* O2 on Re(0001), with oxygen at 1/4 ML: BEEF-vdW (Quantum ESPRESSO, free layers: 2, k points: 12, layers: 4) (remark: may be unconverged) work function before O2 arrives 5.36 eV